Simulation summary

According to r2SCAN, with independent particles, MnFeSi2 (P21) has a 193 nm k value of the film of 2.36, a film n at 193 nm of 3.03 and a thickness for OD 3 at 193 nm of 42 nm.
According to r2SCAN, with independent particles, TbMgIn (P-62m) has a 193 nm k value of the film of 2.06 and a film n at 193 nm of 0.85.
According to r2SCAN+U with the gap of HSE06, with independent particles, rhodonite (manganese metasilicate) has a 193 nm k value of the film of 0.13 and a film n at 193 nm of 2.00.
At the r2SCAN+rVV10, with independent particles level, BiNiSe (P213) shows a 193 nm k value of the film of 1.99 and a film n at 193 nm of 1.58.
According to r2SCAN, with independent particles, Pd6S (P-31c) has a 193 nm k value of the film of 1.35 and a film n at 193 nm of 1.38.
According to r2SCAN, with independent particles, Ru3ZnSi2 (P-3m1) has a 193 nm k value of the film of 1.19, a film n at 193 nm of 2.55 and a thickness for OD 3 at 193 nm of 87 nm.
At the r2SCAN, with independent particles level, SmPtSn (P-62m) shows a 193 nm k value of the film of 2.10 and a film n at 193 nm of 1.40.
At the r2SCAN with the gap of HSE06, with independent particles level, V2SiO5 (P-1) shows a 193 nm k value of the film of 0.56 and a film n at 193 nm of 2.03.
At the r2SCAN with the gap of HSE06, with independent particles level, GeSiS3 (P21/c) shows a 193 nm k value of the film of 1.72 and a film n at 193 nm of 2.55.
According to r2SCAN with the gap of HSE06, with independent particles, Mg3WN4 (Pmn21) has a 193 nm k value of the film of 1.10 and a film n at 193 nm of 2.59.
According to r2SCAN with the gap of HSE06, with independent particles, Ag2GaBSe4 (I-4) has a 193 nm k value of the film of 1.78 and a film n at 193 nm of 2.34.
According to r2SCAN+rVV10, with independent particles, SrCdBi2 (I4/mmm) has a 193 nm k value of the film of 1.84 and a film n at 193 nm of 0.82.
At the r2SCAN with the gap of HSE06, with independent particles level, huntite-type neodymium gallium borate shows a 193 nm k value of the film of 0.00 and a film n at 193 nm of 2.04.
According to r2SCAN with the gap of HSE06, with independent particles, BaMgO2 (P3121) has a 193 nm k value of the film of 0.39 and a film n at 193 nm of 2.31.
According to r2SCAN with the gap of HSE06, with independent particles, NaCuHfSe3 (Pnma) has a 193 nm k value of the film of 1.66 and a film n at 193 nm of 2.38.
At the r2SCAN+rVV10 with the gap of HSE06, with independent particles level, chalcopyrite-type zinc tin phosphide shows a 193 nm k value of the film of 2.80 and a film n at 193 nm of 1.71.